Computed values

r2SCAN predicts that Na2Tc3O7 (P-1) has an average volume of sodium atoms by Bader partitioning of 9.0 Å³, an average volume of technetium atoms by Bader partitioning of 10.4 Å³ and an average volume of oxygen atoms by Bader partitioning of 14.0 Å³. r2SCAN predicts that Pd<sub>3</sub>CrLa<sub>2</sub>As<sub>4</sub> (P-4m2, no. 115) has a worst-axis ρ<sub>0λ</sub> of 58.4 ×10⁻¹⁶ Ω m² and a spin polarization of the current of 11 %. r2SCAN+U gives SnFe<sub>2</sub>LaO<sub>6</sub> (P1, no. 1) a V/N of 12.4 Å3/atom. r2SCAN+U+rVV10 gives VDyCsBr<sub>6</sub> (P312, no. 149) a conduction-band effective mass of 7.70 mₑ. HSE06 predicts that Cu<sub>2</sub>S<sub>3</sub>O<sub>12</sub> (R-3, no. 148) has a theoretical min. direct gap of 1.72 eV. r2SCAN+rVV10 gives O<sub>2</sub>Zn<sub>2</sub>F<sub>6</sub> (P2/c, no. 13) a V/N of 13.7 Å3/atom. r2SCAN gives G-phase Ni<sub>16</sub>Mg<sub>6</sub>Si<sub>7</sub> an imaginary dielectric function ε<sub>2</sub> (interband only) at 0.5 eV of 90, an imaginary dielectric function ε<sub>2</sub> (interband only) at 0.75 eV of 70, an imaginary dielectric function ε<sub>2</sub> (interband only) at 1 eV of 50, an imaginary dielectric function ε<sub>2</sub> (interband only) at 1.25 eV of 31, an imaginary dielectric function ε<sub>2</sub> (interband only) at 1.5 eV of 28 and an imaginary dielectric function ε<sub>2</sub> (interband only) at 2 eV of 16. r2SCAN+rVV10 gives SnLa<sub>3</sub>O (Cmmm, no. 65) a number of electrons in occupied 5p states per Sn atom of 2.8, a Sn 5p-band center vs. E<sub>F</sub> (occupied states) of -1.97 eV, a number of electrons in occupied 2p states per O atom of 4.7 and an O 2p-band center vs. E<sub>F</sub> (occupied states) of -5.48 eV. HSE06 gives Hg<sub>2</sub>MgCl<sub>6</sub> (P-1, no. 2) a theoretical bandgap of 3.79 eV. HSE06 predicts that V<sub>2</sub>BaSbO<sub>8</sub> (P-3, no. 147) has a theoretical min. direct gap of 0.85 eV. r2SCAN+rVV10 predicts that C<sub>14</sub>H<sub>13</sub>NO<sub>6</sub>Zn (P-1, no. 2) has a Pugh's ratio B/G of 2.53, a speed of sound (longitudinal) of 4.78 km s⁻¹, a transverse sound velocity of 2.43 km s⁻¹, an average sound velocity of 2.73 km s⁻¹, a Debye temperature T<sub>D</sub> of 386 K and a κ<sub>min</sub> of 1.2 W m-1 K-1. r2SCAN shifted to the HSE06 gap + SOC predicts that trigonal NaCaBiF6 (P3) has a RI (long-wavelength limit) of 1.67, an electronic dielectric constant of 2.77, a n(589 nm) of 1.69, a long-wavelength birefringence of 0.007, a Δn(589 nm) of 0.006 and an Abbe coefficient of 41. r2SCAN gives VCo<sub>3</sub>Se<sub>2</sub>S<sub>2</sub> (Cmm2, no. 35) a conduction-band effective mass of 3.00 mₑ. r2SCAN predicts that Ir<sub>2</sub>FeCr (Pmm2, no. 25) has a N(E<sub>F</sub>) including spin-orbit coupling of 0.79 per eV per atom and a cohesive energy with SOC of 5.41 eV atom⁻¹. r2SCAN+U gives Co<sub>4</sub>TeO<sub>8</sub> (P-1, no. 2) a number of electrons in occupied 3d states per Co atom of 7.1, an occupied Co 3d band centre relative to the VBM of -3.06 eV, a number of electrons in occupied 5s states per Te atom of 0.7, an occupied Te 5s band centre relative to the VBM of -10.18 eV, a number of electrons in occupied 5p states per Te atom of 1.2 and an occupied Te 5p band centre relative to the VBM of -6.34 eV. r2SCAN predicts that IrRuCoTa (Pmmm, no. 47) has an average spin moment per Co atom including induced moments of 1.03 Bohr magnetons.